Calculated properties

DFT (r2SCAN) gives interstitial O atom in the vicinity of the a-SiO2/a-InGaZnO4 interface (0.4 Å into the amorphous InGaZnO4 from interface 2, bonded to 1 O + 1 Si at charge +1, bonded to 1 Si + 1 Zn at charge -2) (remark: one site in one model; a metastable level in HSE06; the glass itself may hold the carrier; the defect moves or rebonds away from this site; not converged with the cell's size; the same calculation in HSE06 missed its lab check) a transition level above valence band of amorphous InGaZnO4 (-1/-2) of 0.69 eV. HISS predicts that V_O with 2 added H near the a-Al2O3/a-InGaZnO4 interface (6.6 Å into the amorphous InGaZnO4 from interface 2) (remark: one site in one model; the glass itself may hold the carrier; the passivant doesn't stay bonded at the defect; a nearby site is lower; a lower state of another sort isn't counted; includes a wider rearrangement of the stack; an unsure charge correction; the same calculation in HSE06 missed its lab check) has a transition level above valence band of amorphous InGaZnO4 (+4/+2) of 2.99 eV.